{"compound": "Cs2PdBr4", "space_group": "P4/mmm", "method": "r²SCAN", "ρ [g/cm3]": 3.83, "E_compound − E_competing phases [meV/atom]": -22, "E_coh [eV per atom]": 2.93}
{"compound": "AlNbSe4Br4", "space_group": "P-1", "method": "r²SCAN+D4", "ρ [g/cm3]": 4.27, "E_compound − E_competing phases [meV/atom]": 6}
{"compound": "Be3Al2C3", "space_group": "P63/mmc", "method": "r²SCAN", "ρ [g/cm3]": 2.75, "E_compound − E_competing phases [meV/atom]": 92, "E_coh [eV per atom]": 5.34}
{"compound": "TlPbBiF6", "space_group": "P3", "method": "r²SCAN", "ρ [g/cm3]": 8.40, "E_compound − E_competing phases [meV/atom]": 6, "E_coh [eV per atom]": 3.83}
{"compound": "NiMn12Cl21F5", "space_group": "P1", "method": "r²SCAN+U+rVV10", "ρ [g/cm3]": 3.06, "E_compound − E_competing phases [meV/atom]": 34}
{"compound": "YGaF6", "space_group": "P-31c", "method": "GGA-PBE", "ρ [g/cm3]": 3.86, "E_compound − E_competing phases [meV/atom]": 24, "E_coh [eV per atom]": 5.07}
{"compound": "CuFe2TiS4", "space_group": "P-42c", "method": "r²SCAN", "ρ [g/cm3]": 3.60, "E_compound − E_competing phases [meV/atom]": 91, "E_coh [eV per atom]": 4.49, "N(E_F) [per eV per atom]": 0.74}
{"compound": "Rb4Tl4BaO5", "space_group": "I4/m", "method": "r²SCAN+rVV10", "ρ [g/cm3]": 6.43, "E_coh [eV per atom]": 3.27, "N(E_F) [per eV per atom]": 0.212}